DFT results

When a defect pair of O-site N and O-site N (N_{O}–N_{O}) in baddeleyite (zirconium(IV) oxide) (charge +1, spin 1/2, on the O site with 3 Zr at a mean 2.09 Å and the O site with 3 Zr at a mean 2.09 Å, about C1 symmetry, nucleus: Zr with 6 O at 2.09 to 2.27 Å and 1 N at 2.22 Å, 3.03 Å from the atom with the most spin) is calculated with DD-PBE0 on HSE06 geometries (remark: the isotropic part is numerically unsure by about 3 MHz; the isotropic part lacks core polarization), the ⁹¹Zr isotropic hyperfine coupling constant is -59.6 MHz.